Computed values

Cl-covered Si(001)-2×1, reaction Ge2H6(g) + Cl* → GeH3* + GeH3Cl(g) (exchange with a surface group; the two bonds swap partners) at a surface Ge atom next to Ge, 2.36 nm² cell; transition-state theory on HSE06-D3(BJ)//r2SCAN+rVV10 (remark: not checked against measurements); log10 k (s⁻¹) for barrier crossing from the adsorbed state, 800 °C 1.4
H/Si(001)-(2×1), H-covered everywhere but the reaction site, reaction Ge2H6(g) → Ge2H5* + H* (dissociative adsorption) at the two atoms of one dimer (bare Si and bare Si), 2.36 nm² cell; transition-state theory on rev-vdW-DF2//r2SCAN+rVV10 (remark: r2SCAN+rVV10 missed its lab check on barriers); log10 k (s⁻¹) for barrier crossing from the adsorbed state, 800 °C 11.2; log10 k (s⁻¹) for barrier crossing from the adsorbed state, 1000 °C 11.4
hydroxylated α-cristobalite SiO2(101) (4.9 OH/nm², single silanols), etch step (*O)3TiF + HF(g) + H2O(g) → (*O)2TiF2···*OH + H2O(g) (HF adding across the Ti-O back bond, with H2O as the proton's relay; Ti in place of the reacting Si atom), 1.63 nm² cell; transition-state theory on HSE06-D3(BJ)//r2SCAN+rVV10 (remark: r2SCAN+rVV10 missed its lab check on barriers; a lower adsorbed state, with the proton already passed, may exist; the products lie above the transition state); log₁₀ of the surface reaction rate constant k (s⁻¹) from the adsorbed state at 25 °C 8.3; log₁₀ of the surface reaction rate constant k (s⁻¹) from the adsorbed state at 250 °C 10.1; log₁₀ of the surface reaction rate constant k (s⁻¹) from the adsorbed state at 600 °C 11.0
AlN(10-10), with one NH2 on each top Al and one H on each top N, reaction N-AlEt2* + NH3 → N-AlEt(NH2)* + C2H6 (co-reactant's ligand exchange; following N-H* + AlEt3 → N-AlEt2* + C2H6; the grafted Al is bonded to one N and one NH2 of the surface), 0.93 nm² cell; transition-state theory on ωB97M-V//r2SCAN+rVV10 (remark: r2SCAN+rVV10 missed its lab check on barriers; a higher saddle may lie on the way); log10 k (s⁻¹) for barrier crossing from the adsorbed state, 300 °C -1.0; log10 k (s⁻¹) for barrier crossing from the adsorbed state, 400 °C 0.9
H/Si(001)-(2×1), H-covered everywhere but the reaction site, reaction Cl* + H* → HCl(g) (recombinative desorption) at the two atoms of one dimer (Si-Cl and C-H), 2.36 nm² cell; transition-state theory on ωB97M-V//r2SCAN+rVV10 with a CCSD(T) cluster correction (remark: r2SCAN+rVV10 missed its lab check on barriers; a lower path may exist; the products lie above the transition state); log10(k/s⁻¹) at 400 °C -8.5; log10(k/s⁻¹) at 600 °C -3.3; log10(k/s⁻¹) at 800 °C 0.0; log10(k/s⁻¹) at 1000 °C 2.2
clean Rh(111), reaction TiCl4 → TiCl3* + Cl* (dissociative adsorption), 0.99 nm² cell; transition-state theory on rev-vdW-DF2//r2SCAN+rVV10 (remark: r2SCAN+rVV10 missed its lab check on barriers; its electronic state is in doubt; r2SCAN+rVV10's magnetism here may be an artefact); log10 k (s⁻¹) for barrier crossing from the adsorbed state, 100 °C 10.7; log10 k (s⁻¹) for barrier crossing from the adsorbed state, 200 °C 11.1; log10 k (s⁻¹) for barrier crossing from the adsorbed state, 300 °C 11.3; log10 k (s⁻¹) for barrier crossing from the adsorbed state, 400 °C 11.5
InF3 (01-12) surface, ligand transfer F* + SiCl2(CH3)2 → Cl* + SiFCl(CH3)2, which hands Cl to a top In atom (originally bonded to 6 F), 1.17 nm² cell; transition-state theory on rev-vdW-DF2//r2SCAN+rVV10 (remark: r2SCAN+rVV10 missed its lab check on barriers); log10 k (k in s⁻¹) at 150 °C, starting from the adsorbed state 10.3; log10 k (k in s⁻¹) at 250 °C, starting from the adsorbed state 10.7; log10 k (k in s⁻¹) at 350 °C, starting from the adsorbed state 11.0
β-Si3N4(0001) with 6.0 NH2 and 6.0 NH per nm², reaction N-H* + InMe3 → N-InMe2* + CH4 (first ligand exchange), 1.50 nm² cell; transition-state theory on r2SCAN+rVV10 (remark: this method missed its lab check on barriers); log10 k (s⁻¹) for barrier crossing from the adsorbed state, 400 °C 3.9
Ti(0001) with 7.6×10¹⁴ F/cm² on its terrace, etch step *TiF + *F → TiF2(g) (the Ti is an adatom, and takes F from the terrace), 1.19 nm² cell; transition-state theory on r2SCAN+rVV10 (remark: not checked against measurements; r2SCAN+rVV10's magnetism here may be an artefact; the initial surface has a lower form; the products lie above the transition state); log10(k/s⁻¹) for barrier crossing at 25 °C 3.0; log10(k/s⁻¹) for barrier crossing at 250 °C 7.4; log10(k/s⁻¹) for barrier crossing at 600 °C 9.7
Mo(110) with 0.9×10¹⁴ I/cm² on its terrace, etch step *MoI2 + *I → MoI3(g) (the Mo is an adatom, and takes I from the terrace), 1.12 nm² cell; transition-state theory on r2SCAN+rVV10 (remark: not checked against measurements; the products lie above the transition state); log10(k/s⁻¹) for barrier crossing at 25 °C 6.2; log10(k/s⁻¹) for barrier crossing at 250 °C 8.8; log10(k/s⁻¹) for barrier crossing at 600 °C 10.2
hydroxylated α-Al2O3(1-102), with 4.1 terminal OH and 4.1 bridging OH per nm², reaction O-H* + HfCl4 → O-HfCl3* + HCl (first ligand exchange), 1.22 nm² cell; transition-state theory on rev-vdW-DF2//r2SCAN+rVV10 (remark: r2SCAN+rVV10 missed its lab check on barriers; the products lie above the transition state); decadic logarithm of the kinetic constant in 1/s for an intermediate crossing the barrier at 100 °C -5.4; decadic logarithm of the kinetic constant in 1/s for an intermediate crossing the barrier at 200 °C -1.3; decadic logarithm of the kinetic constant in 1/s for an intermediate crossing the barrier at 300 °C 1.4; decadic logarithm of the kinetic constant in 1/s for an intermediate crossing the barrier at 400 °C 3.3